Calculated properties

Calculations on the gas-phase dissociative ionization e⁻ + InCl₂(hmds) → InCl₂⁺ + hmds + 2 e⁻ (hmds: bis(trimethylsilyl)amido) with ωB97M-V//ωB97X-D3(BJ) (remark: not checked against measurements) yield a thermochemical threshold energy at 0 K of 11.45 eV.
Calculations on a Ga atom (bonded to 4 O and 1 H; to 4 O without the defect; 1.84 Å from the defect) at an O vacancy holding two H (charge 0; as two H on metals; the missing O was bonded to 3 Ga; nearest metals Ga at 1.9 Å, Ga at 2.3 Å, Ga at 2.7 Å, Ga at 3.0 Å and Ga at 3.3 Å) in amorphous oxide of In and Ga in the atomic ratio 1:2 with r²SCAN (remark: such values missed their lab check; a learned potential made the glass; includes a lasting rearrangement of the glass) yield a quadrupole coupling C_Q of ⁷¹Ga of 21.5 MHz and a field-gradient asymmetry η of 0.39.
With ωB97M-V/C-PCM//B3LYP-D4, we obtain for hydrolysis of Si(CH₂CH₂CF₃)(CH₃)₂-OSiH₃ at the Si-O bond by H2O with H₃PO₄ as helper, in water (cluster model of a silylated oxide or low-k film) (3 further explicit waters, etchant at 1 mol/L, direct path with no adduct) (remark: this method missed its lab check; the change with temperature is unreliable) a log10 of the Eyring rate per bond in s⁻¹ (80 °C, 1 mol/L of etchant) of -5.9 and a log10 of the Eyring rate per bond in s⁻¹ (160 °C, 1 mol/L of etchant) of -4.5.
With rev-vdW-DF2, we obtain for 3DMAS on a bare Al(111) slab (coverage 0.91 per nm², intact) (remark: the same calculation in r2SCAN+rVV10 missed its lab check) an adsorption energy (negative if bound) of -0.71 eV.
Calculations on a Rh_Ta center in trigonal Ta₂N (ditantalum nitride) [P3̄1m] with RPBE on r²SCAN geometries (remark: not checked against measurements) yield a solution energy (against bulk Rh and bulk Ta) of 1.96 eV.
With rev-vdW-DF2, we obtain for CH₃N(C)CHCH(O)N(CH₂)CH₃* on Co(0001) (remark: this method missed its lab check) a formation energy (against CH4(g), NH3(g), H2O(g) and H2(g)) of 6.88 eV.
With PBEsol on HSE06 geometries, we obtain for Ga on Al's site next to a vacancy of O in alpha-Al2O3 [R-3c] (charge +1, spin 1/2, about C1 symmetry, nucleus: O with 3 Al at 1.86 to 1.97 Å and 1 Ga at 1.90 Å, 1.9 Å from the atom with the most spin) (remark: this charge is never the stable one; the sign means little, as η is near 1) a quadrupole coupling eQVzz/h of ¹⁷O of 2.59 MHz.
Calculations on interstitial O near the a-Al₂O₃/a-InGa₃Zn₂O₈ interface (2.2 Å into the amorphous InGa3Zn2O8 from interface 1, bonded to 1 Al + 1 In + 1 Zn at charge +2, bonded to 2 Al + 1 Ga + 1 Zn at charge -2, Fermi level at the VBM of amorphous InGa3Zn2O8, against O2 molecules) with HSE (remark: one site in one model; the defect moves or rebonds away from this site; not converged with the cell's size; not checked against measurements) yield a formation energy (charge +2) of -2.02 eV.
Calculations on the reaction O-Cu(acac)* + H2O → O-Cu(OH)* + Hacac (co-reactant's ligand exchange; following O-H* + Cu(acac)2 → O-Cu(acac)* + Hacac; the grafted Cu is bonded to one O of the surface) on silanol-terminated SiO₂(101) in the α-cristobalite structure, αOH = 4.9 OH/nm² (single silanols only) (1.63 nm² cell) with r²SCAN+rVV10 (remark: the saddle may be that of another motion) yield a Cu-O distance at the transition state (a bond that the reaction breaks, longer of two) of 2.26 Å and a lower bound on the transition state's imaginary frequency of 84 cm-1.
Calculations on C on B's site next to Mg on B's site in BN [F-43m] (charge +1, spin 1/2, about Cs symmetry, nucleus: B with 4 N at 1.53 to 1.57 Å, 1.53 Å from the atom with the most spin, mean of 2 alike) with PBEsol on HSE06 geometries yield an isotropic ¹¹B hyperfine coupling a of -7.98 MHz, an axial ¹¹B hyperfine coupling b (A∥ = a + 2b) of 0.94 MHz, a quadrupole coupling eQVzz/h of ¹¹B of 0.25 MHz and a net spin on the atom (in its Voronoi cell) of 0.003 electrons.
Calculations on the reaction Ti(CH3)Cl3* → TiCl3* + CH3* on Al-terminated γ-TiAl(110) precovered with 8.8 H per nm² (1.37 nm² cell) with optB88-vdW//rev-vdW-DF2 (remark: the same calculation in rev-vdW-DF2 missed its lab check on clean surfaces' barriers) yield an activation barrier from the adsorbed reactant of 0.82 eV, an energy of the transition state relative to the gas-phase reactant of -1.73 eV and an energy of the transition state less that on the clean surface, both relative to the gas of -0.06 eV.
With r²SCAN, we obtain for H-doped Au Σ5 (310)[001] symmetric tilt grain boundary (fcc) (one solute atom per 0.54 nm²) (remark: not checked against measurements) a free-surface segregation energy from an interstitial site in bulk Au (negative if bound) (solute at its most stable site on either fracture surface) of -0.92 eV.
Calculations on BH₂ adsorbed on O-precovered Ru(0001) with 11.8 O atoms per nm² (1.02 nm² cell) with rev-vdW-DF2 yield a shortest bond from adsorbate B to surface Ru of 2.14 Å, a shortest bond from adsorbate H to surface Ru of 1.73 Å and a longest B-H bond length within the adsorbate of 1.37 Å.
Calculations on a shorted capacitor of polar (Pca21) Hf0.5Zr0.5O2 (001) between W(110) electrodes (8 cation planes thick, ordered alloy, bcc W strained to fit the film, abrupt single-domain model, polarization counted from cubic fluorite, with Mo in place of all the outermost cations and 1 O added for each outermost cation at its top interface, polarized toward the top interface, at the interface that the polarization points toward) with r²SCAN+rVV10 (remark: not checked against measurements; the film reconstructed here) yield an areal density of contacts from the film's O to the electrode's W of 27.8 per nm², a shortest length of contacts from the film's O to the electrode's W of 1.97 Å, a mean length of contacts from the film's O to the electrode's W of 2.10 Å, an areal density of contacts from the film's Mo to the electrode's W of 22.7 per nm², a shortest length of contacts from the film's Mo to the electrode's W of 2.68 Å and a mean length of contacts from the film's Mo to the electrode's W of 3.23 Å.
Calculations on a CoAl(110)/Pca2_1-Hf₀.₅Zr₀.₅O₂(001)/CoAl(110) heterostructure under short-circuit boundary conditions (8 cation planes thick, ordered alloy, CsCl-type CoAl strained to fit the film, abrupt single-domain model, polarization counted from cubic fluorite) with LDA on r²SCAN+rVV10 geometries (remark: the same calculation in HSE06 missed its lab check; the electrode is strained by up to 6.9%; sensitive to spin) yield an electron barrier (interface that the polarization points away from) of 0.99 eV, an electron barrier (interface that the polarization points toward) of 2.09 eV and a hole barrier (interface that the polarization points toward) of 1.92 eV.
Calculations on a lone Co adatom on bare wurtzite ZnO(101̄0) with r²SCAN+rVV10 (remark: this method missed its lab check on barriers; functionals disagree on its spin) yield a hopping diffusion barrier in the easiest direction of 0.310 eV and a hopping diffusion barrier in the second easiest direction of 1.216 eV.
Calculations on the band of the skeletal bend at N bonded to two C and two Ir (mixed with the antisymmetric Ir-N stretch of N bonded to two C and two Ir; skeletal bend at Ir bonded to 9 Ir and N; the 2nd highest in wavenumber of 3 such; one mode per cell) at the reacting site before the step NMe2* + H* → HNMe2 (earlier: HNMe2 dissociates at a bond to H) on pristine Ir(111) (1.0 nm² cell) with r²SCAN+rVV10 yield a share of the named motion in the band of 42 %.
Calculations on the etch reaction CuCl(s) + CH3SH(g) → Cu(SCH3)(g) + HCl(g) of CuCl bulk phase [F-43m] with ωB97M-V//r²SCAN+rVV10 (remark: only r2SCAN+rVV10 has a lab check's verdict) yield an overall reaction energy per atom removed of 2.82 eV.
Calculations on Ba on Hf's site next to W on Hf's site in monoclinic HfO2 [P21/c] (charge -1, spin 1/2, about C1 symmetry, nucleus: W with 6 O at 1.76 to 2.11 Å, part of the defect and with the most spin) with PBEsol on HSE06 geometries yield a net spin on the atom (in its Voronoi cell) of 0.707 electrons.
With LAK on r²SCAN geometries, we obtain for an O atom (neighbours Ga at 1.86 Å (which has 4 O), Zn at 1.93 Å (4 O), Zn at 2.10 Å (4 O), Ga at 2.14 Å (3 O); 2.77 Å from the defect) at an O vacancy holding one H (charge -1; as H on metal; the missing O was bonded to 3 Ga; nearest metals Ga at 1.5 Å, Ga at 1.9 Å, Ga at 2.0 Å, Zn at 2.5 Å and Zn at 3.4 Å) in amorphous Ga-Zn oxide (Ga:Zn = 1:2) (remark: such values missed their lab check; a learned potential made the glass; it may ionize in a larger cell; metals trap two of the electrons, and in HSE06 such forms are almost never as stable as charge +1) a quadrupole coupling C_Q of ¹⁷O of -2.31 MHz and a field-gradient asymmetry η of 0.53.
With optB88-vdW//rev-vdW-DF2, we obtain for cleavage of Si₂Cl₆* into SiCl₂SiCl₃* + Cl* on a CoSi₂(111) slab terminated by Si and pre-covered by 0.7 iPr-dad per nm² (1.49 nm² cell, iPr-dad: 1,4-diisopropyl-1,4-diazabutadiene) (remark: the same calculation in rev-vdW-DF2 missed its lab check on clean surfaces' barriers) an activation barrier from the adsorbed reactant of 0.89 eV and an energy of the transition state relative to the gas-phase reactant of -0.02 eV.
Calculations on cubic RuSi (ruthenium monosilicide) [Pm3̄m] (in uniaxial strain normal to (110), lateral lattice held) with r²SCAN (remark: past the first instability in r2SCAN) yield a distance between the Ru-Si neighbours that the load stretches most (at 9% tensile strain) of 2.676 Å, a distance between the Ru-Si neighbours that the load stretches most (at 12% tensile strain) of 2.728 Å, a distance between the Ru-Si neighbours that the load stretches most (at 15% tensile strain) of 2.781 Å, a distance between the Ru-Si neighbours that the load stretches most (at 18% tensile strain) of 2.834 Å, a distance between the Ru-Si neighbours that the load stretches most (at 21% tensile strain) of 2.887 Å and a distance between the Ru-Si neighbours that the load stretches most (at 24% tensile strain) of 2.940 Å.
With a mean-field microkinetic model on optB88-vdW//rev-vdW-DF2 (worse than guessing on published processes), we obtain for thermal ALD of W on W(110) from WH2Cp2, then (CH3)3CNH2 (doses: 10 Pa for 2 s then 100 Pa for 10 s, with 5 s purges) (remark: this model missed its lab check; the precursor already loosens a ligand as it lands; the model has no sink for the precursor's carbon, so any that stays limits growth; no growth of W, with solid C favoured; that may be false, as this functional puts deposition too far uphill) a net W growth per cycle (100 °C) of 0.00 atoms/nm², a net W growth per cycle (200 °C) of 0.00 atoms/nm², a net W growth per cycle (300 °C) of 0.00 atoms/nm² and a net W growth per cycle (400 °C) of 0.00 atoms/nm².
With r²SCAN + defect scattering theory, we obtain for an added Si atom in cubic RhSi (rhodium silicide) [P2₁3] (having taken the site of one Rh, which it pushed off) (remark: not checked against measurements; only the initial slope, as a whole at.% may add far less; may not be converged with the cell's size; a host atom left its site as it relaxed) a residual resistivity in the dilute limit of 668 μΩ cm per at.%.